Within r2SCAN+rVV10, Sr2GeTe2Se2 (space group P21/m) is found to have a Wulff shape elongation of 1.21, a Wulff shape flatness of 1.126, a percentage area of the main crystallographic form in the equilibrium habit of 43 %, an average surface energy of the equilibrium crystal shape of 0.38 J m-2, an energy of formation of a 5 nm nanocrystal of -1.241 eV/atom and a degree of sphericity of the equilibrium crystal habit of 0.87. BaCaI4 (space group P2/c) was studied in r2SCAN+rVV10, where its crystallographic density D_x equals 4.37 g/cm3, its signed distance to the hull of all other phases (positive above) equals 41 meV atom⁻¹ and its E_coh equals 3.64 eV/atom. KCuSe (space group P63/mmc) was studied in r2SCAN, where its magnetic moment equals 0.00 μB per atom. A (10-14) slab of KPrTe2 (space group R-3m) was studied in r2SCAN+rVV10, where its specific surface energy equals 0.40 J m-2. Within r2SCAN+rVV10, the (01-15) surface of Sc3S2 (space group R-3m) is found to have a specific surface energy of 0.89 J m-2. CaCu4P2 (space group P42/mnm) was studied in r2SCAN, where its magnetic moment equals 0.00 μB per atom. TmBiPo3 (space group R3m) was studied in HSE06 (remark: 4f levels left out), where its theoretical electronic band gap equals 0.70 eV. A (010) slab of wolframite-type scandium tantalate was studied in the study of adsorption in HSE06+D4 (starting from r2SCAN's structures), where its ΔE_ads(OH) at the HSE06-D4 level equals 1.98 eV.